DFT results

With DFT-r2SCAN, we obtain for a neutral S vacancy in CuLaCaSSe<sub>2</sub> (space group Cmcm) (supercell size: 36 atoms) a displacement d<sub>max</sub> of the most displaced host atom of 0.094 Å.
Calculations on the (110) surface of MnPd2In (space group Fm-3m) (4.5 Å film) with DFT-r2SCAN (remark: doubtful) yield a D(E) averaged from about 0.2 eV below to about 0.2 eV above E<sub>F</sub> of 0.513 states/eV per atom.
With DFT-r2SCAN, we obtain for the Al<sub>8</sub>Mo<sub>2</sub>Nb(100) surface (space group C2/m) (d<sub>slab</sub> = 9.1 Å) a surface energy of 2.23 J/m².
Calculations on a neutral Cu vacancy in HgCuAgGeSe<sub>4</sub> (space group I-4) (relative to the pure elements, supercell of 32 atoms) with r2SCAN+D3(BJ)-ATM yield a formation energy E<sub>f</sub> of 0.52 eV.
With mBEEF, we obtain for the Ir<sub>3</sub>Nb<sub>2</sub>Mg(101) surface (space group P4/mmm) (d<sub>slab</sub> = 11.3 Å) a D(E) averaged from about 0.2 eV below to about 0.2 eV above E<sub>F</sub> of 0.655 states/eV per atom.
With DFT-PBEsol, we obtain for the (100) surface of Mn5Co (space group Cmmm) (5.2 Å film) (remark: doubtful) a D(E) averaged from about 0.2 eV below to about 0.2 eV above E<sub>F</sub> of 1.200 states/eV per atom, a DOS spin polarization near E<sub>F</sub> of 2.88 % and a highest spin magnetic moment among all atomic sites of 2.914 μB.
With DFT-HSE06, we obtain for the (110) surface of CdSn4Te5 (space group I4/mmm) (9.4 Å film) (remark: doubtful: it includes the strain energy of another functional's geometry) a surface energy of 0.20 J/m².
With DFT-HSE06, we obtain for a neutral Sc vacancy in AgScTe<sub>2</sub> (space group R3m) (supercell size: 28 atoms) a calculated maximum bandgap in the neighbourhood of the Fermi energy of 1.070 eV and a calculated occupied-unoccupied gap of 0.000 eV.
Calculations on an I-for-Se substitution (site 1 of 3) in La<sub>8</sub>As<sub>3</sub>Se<sub>5</sub> (space group R-3m) (1 of 10 replaced) with DFT-r2SCAN yield a lattice parameter along the a axis of 8.708 Å, a length of lattice vector c of 21.43 Å, an average bond length at the dopant site (6 nearest neighbors) of 3.247 Å and a relative change in mean atomic volume of 1.124 %.
Calculations on a Cl-for-O substitution (site 1 of 3) in Co<sub>3</sub>Ca<sub>2</sub>O<sub>8</sub> (space group C2/m) (1 of 16 replaced) with DFT-HSE06 (remark: doubtful: the cells may be in different spin or electronic states, so their differences needn't come from the stated change) yield a substitutional energy of 0.69 eV.
With DFT-r2SCAN, we obtain for Mn<sub>6</sub>BSi<sub>2</sub> (space group P-62m) a D(E) averaged from about 0.4 eV below to about 0.4 eV above E<sub>F</sub> of 0.493 states/eV per atom, a DOS spin polarization near E<sub>F</sub> of -13.79 % and a highest spin magnetic moment among all atomic sites of 3.129 μB.
Calculations on a neutral P vacancy (next to 3 Al and 1 In) in Al<sub>5</sub>InP<sub>6</sub> (space group C222) (supercell size: 24 atoms) with DFT-r2SCAN yield a mean outward NN displacement Δr around the defect of -0.137 Å and a displacement d<sub>max</sub> of the most displaced host atom of 0.733 Å.
With DFT-r2SCAN, we obtain for La<sub>2</sub>BaO<sub>2</sub> (space group I4/mmm) a D(E) averaged from about 0.2 eV below to about 0.2 eV above E<sub>F</sub> of 0.869 states/eV per atom.
With DFT-HSE06, we obtain for a Sb-for-Ge substitution in Al<sub>2</sub>AuBaGe (space group I4mm) (1 of 5 replaced) a substitutional energy of -0.24 eV.
With r2SCAN+D3(BJ)-ATM, we obtain for a Se-for-Bi substitution (site 3 of 4) in Bi<sub>4</sub>MgO<sub>8</sub> (space group P1) (1 of 8 replaced) a calculated maximum bandgap in the neighbourhood of the Fermi energy of 1.453 eV and a calculated occupied-unoccupied gap of 0.000 eV.
Calculations on an Ir-for-Ca substitution (10-fold site) in Ca<sub>3</sub>SiO (space group Imma) (1 of 18 replaced) with r2SCAN+rVV10 yield a substitutional energy of 4.23 eV.
With DFT-HSE06, we obtain for As substituting for Si in Ge11Si (space group C2) (1 in 4) (remark: doubtful) a substitutional energy of 0.77 eV.
Calculations on Al<sub>2</sub>Cu<sub>2</sub>PtRhTi<sub>2</sub> (space group P-4m2) with BEEF-vdW yield a D(E) averaged from about 0.4 eV below to about 0.4 eV above E<sub>F</sub> of 0.569 states/eV per atom.
With DFT (LDA), we obtain for the Mg<sub>4</sub>Ca<sub>3</sub>(0001) surface (space group P6<sub>3</sub>/m) (d<sub>slab</sub> = 13.6 Å) a calculated energy band gap of 0.00 eV.
Calculations on Ra<sub>4</sub>TeSH<sub>4</sub> (space group Cmmm) with DFT-r2SCAN yield a density ρ of 6.417 g cm⁻³, a mean NN distance of 2.925 Å, a lattice parameter along the a axis of 6.194 Å, a lattice parameter b of 14.38 Å, a length of lattice vector c of 6.203 Å and a mean bond length at the Te site for 20-fold coordination of 4.026 Å.
Calculations on a Sn-for-Bi substitution (14-fold site) in Bi<sub>4</sub>Sr<sub>8</sub>OF<sub>2</sub> (space group I4/mmm) (1 of 8 replaced) with DFT-PBEsol yield a substitutional energy of 1.30 eV.
Calculations on FeCo2Ni4 (space group R3m) with DFT-r2SCAN yield a magnetic moment per atom of 1.34 μB/atom.
Calculations on the Cu<sub>2</sub>NiCo<sub>2</sub>(110) surface (space group I4mm) (d<sub>slab</sub> = 5.2 Å) with vdW-DF-cx (remark: doubtful: it includes the strain energy of another functional's geometry) yield a surface energy of 2.87 J/m².
With DFT-r2SCAN, we obtain for In substituting for Si in Zr2MoSi2 (space group P4/mbm) (1 in 12) a lattice parameter along the a axis of 6.771 Å, a length of lattice vector c of 3.805 Å, an average bond length at the dopant site (9 nearest neighbors) of 2.796 Å and a relative change in mean atomic volume of 1.888 %.
Calculations on the (110) surface of V3CoNi2 (space group P4/mmm) (7.1 Å film) with DFT-PBEsol yield a surface energy of 3.02 J/m².
With PET-OMat-S (machine-learned potential), we obtain for a Cd-for-Cu substitution in HgCuF<sub>5</sub> (space group C2/m) (1 of 4 replaced) a substitutional energy of -1.15 eV.
With DFT-r2SCAN, we obtain for a neutral Ti-on-Ni antisite in Ti2PtNiCu2Al2 (space group P-4m2) (32-atom cell, from the pure elements) (remark: doubtful) a formation energy E<sub>f</sub> of 1.75 eV.
Calculations on a nanosheet of ordered In<sub>0.875</sub>Ga<sub>0.125</sub>Se<sub>0.625</sub>S<sub>0.375</sub> (space group Pm) (1 monolayer) with HSE06+D3(BJ) yield an electron effective mass m* of 0.21 m₀.
Calculations on a Zr-for-Sc substitution in InSc<sub>2</sub>F<sub>7</sub> (space group Cmmm) (1 of 8 replaced) with DFT-HSE06 yield a calculated maximum bandgap in the neighbourhood of the Fermi energy of 3.646 eV, a calculated occupied-unoccupied gap of 1.213 eV, a total magnetization of the cell of 1 μB and a highest spin magnetic moment among all atomic sites of 0.521 μB.
Calculations on a neutral Sr vacancy (10-fold site) in Sr<sub>2</sub>OPo (space group P4/nmm) (relative to the pure elements, supercell of 32 atoms) with DFT-HSE06 (remark: doubtful: it includes the strain energy of another functional's geometry) yield a formation energy E<sub>f</sub> of 5.67 eV.
With DFT-r2SCAN, we obtain for the CoRuTa<sub>2</sub>Si<sub>2</sub>(11-20) surface (space group R-3m) (d<sub>slab</sub> = 3.9 Å) a WF of 4.04 eV.
With DFT-r2SCAN, we obtain for the Ni<sub>6</sub>W<sub>7</sub>(10-11) surface (space group R-3m) (d<sub>slab</sub> = 4.1 Å) a mean NN distance of 2.442 Å, a slab thickness d between the centres of the outermost atoms of 3.301 Å and a separation of the closest pair of atoms of 2.348 Å.